{"compound": "Cr2Pd2Pt", "space_group": "I4/mmm", "method": "r²SCAN", "density [g/cm³]": 11.76, "energy above competing phases [meV/atom]": -7, "cohesive energy [eV/atom]": 4.47, "states at Fermi level [per eV per atom]": 0.79}
{"compound": "Y2Ti3B2", "space_group": "P21/c", "method": "r²SCAN", "density [g/cm³]": 4.54, "energy above competing phases [meV/atom]": 56, "cohesive energy [eV/atom]": 5.41, "states at Fermi level [per eV per atom]": 0.56}
{"compound": "Mg2Ta2O5", "space_group": "P-3", "method": "r²SCAN", "density [g/cm³]": 8.11, "energy above competing phases [meV/atom]": 53, "cohesive energy [eV/atom]": 6.50, "states at Fermi level [per eV per atom]": 0.03}
{"compound": "Zr3Ti2Mn3", "space_group": "R3m", "method": "r²SCAN", "density [g/cm³]": 6.09, "energy above competing phases [meV/atom]": 46, "cohesive energy [eV/atom]": 4.57, "states at Fermi level [per eV per atom]": 0.93}